DFT results

r2SCAN predicts that Sr$_{2}$RuZn$_{6}$ (P-3m1) has a volume of 19.9 Å³/atom.